DFT results

According to r2SCAN on HSE06 geometries, Zn on Ga's site next to Zn on Ga's site in InGaZnO4 (space group P2/m) (Ga and Zn ordered in rows, charge 0, spin 1, about C2h symmetry, nucleus: O with 1 Ga at 1.88 Å and 3 Zn at 1.95 to 2.20 Å, 2.8 Å from the atom with the most spin, mean of 4 alike) has a ¹⁷O CQ of 3.85 MHz and a Voronoi spin population of the atom of 0.033 electrons.

At the r2SCAN on HSE06 geometries level, Ti substituting for Hf (TiHf) in HZO (HfZrO4) (space group Pc) (polar orthorhombic phase, Hf and Zr in alternate (001) planes, charge -2, spin 1, about C1 symmetry, nucleus: O with 2 Zr at 2.03 to 2.17 Å and 1 Hf at 2.10 Å, 3.59 Å from the atom with the most spin) shows a ¹⁷O CQ of 1.20 MHz and a Voronoi spin population of the atom of 0.014 electrons.

At the r2SCAN on HSE06 geometries level, Ga substituting for Ti (GaTi) in rutile (titanium dioxide) (charge +1, spin 1, about Cs symmetry, nucleus: O with 3 Ti at 1.92 to 2.02 Å, 2.75 Å from the atom with the most spin, mean of 4 alike) shows a ¹⁷O CQ of 1.35 MHz and a Voronoi spin population of the atom of 0.028 electrons.

According to r2SCAN on HSE06 geometries, an In vacancy (VIn) in bixbyite indium(III) oxide (charge +1, spin 1, on the In site with 6 O at a mean 2.19 Å, about C1 symmetry, nucleus: O with 3 In at 2.07 to 2.13 Å, 2.98 Å from the atom with the most spin) (remark: a lower, rearranged state exists; the state is in doubt) has a ¹⁷O CQ of 4.41 MHz and a Voronoi spin population of the atom of 0.091 electrons.

According to r2SCAN on HSE06 geometries, La on Hf's site next to a vacancy of O in monoclinic HfO2 (space group P21/c) (charge 0, spin 1/2, on the O site with 3 Hf at a mean 2.08 Å, about C1 symmetry, nucleus: O with 3 Hf at 2.06 to 2.17 Å, 3.72 Å from the atom with the most spin) has a ¹⁷O CQ of 1.41 MHz and a Voronoi spin population of the atom of 0.041 electrons.

According to PBEsol on HSE06 geometries, Mg on Zr's site in monoclinic ZrO2 (space group P21/c) (charge -1, spin 1/2, about C1 symmetry, nucleus: O with 3 Zr at 2.05 to 2.20 Å, 2.71 Å from the atom with the most spin) (remark: this charge is never the stable one; the sign means little, as η is near 1) has a ¹⁷O CQ of -1.44 MHz.

At the DD-PBE0 on HSE06 geometries level, an oxygen–silicon divacancy (VO–VSi) in hafnium silicate (HfSiO4) (space group I41/amd) (charge -3, spin 1/2, about Cs symmetry, nucleus: O with 1 Si at 1.62 Å and 2 Hf at 2.14 to 2.24 Å, 2.14 Å from the atom with the most spin) (remark: the sign means little, as η is near 1) shows a ¹⁷O CQ of -2.88 MHz.

According to r2SCAN on HSE06 geometries, interstitial F in α-quartz SiO2 (space group P3221) (charge 0, spin 1/2, about C1 symmetry, nucleus: O with 2 Si at 1.68 to 2.04 Å, with the most spin) has a ¹⁷O CQ of -11.8 MHz and a Voronoi spin population of the atom of 0.763 electrons.

At the r2SCAN on HSE06 geometries level, N substituting for O complexed with a Mg vacancy (NO–VMg) in B1 magnesium oxide (charge -2, spin 1/2, about C4v symmetry, nucleus: O with 5 Mg at 1.97 to 2.05 Å, 3.11 Å from the atom with the most spin, mean of 4 alike) shows a ¹⁷O CQ of 1.34 MHz and a Voronoi spin population of the atom of 0.014 electrons.

At the r2SCAN on HSE06 geometries level, an O antisite on the N site (ON) in sinoite (disilicon dinitride oxide) (charge 0, spin 1/2, about C1 symmetry, nucleus: O with 2 Si at 1.63 Å, part of the defect, 2.9 Å from the atom with the most spin) (remark: this charge is never the stable one) shows a ¹⁷O CQ of -5.00 MHz and a Voronoi spin population of the atom of 0.000 electrons.

According to r2SCAN on HSE06 geometries, N substituting for O complexed with a Ga vacancy (NO–VGa) in monoclinic gallium(III) oxide (charge +3, spin 1/2, on the Ga site with 4 O at a mean 1.84 Å and the O site with 3 Ga at a mean 1.91 Å, about Cs symmetry, nucleus: O with 3 Ga at 1.86 to 1.92 Å, 3.89 Å from the atom with the most spin) has a ¹⁷O CQ of 5.92 MHz and a Voronoi spin population of the atom of 0.010 electrons.

At the DD-PBE0 on HSE06 geometries level, N substituting for O complexed with N substituting for O (NO–NO) in wurtzite zinc oxide (space group P63mc) (charge +1, spin 1/2, about C1 symmetry, nucleus: O with 4 Zn at 1.92 to 1.98 Å, 3.82 Å from the atom with the most spin) (remark: this charge is never the stable one; the sign means little, as η is near 1) shows a ¹⁷O CQ of 0.92 MHz.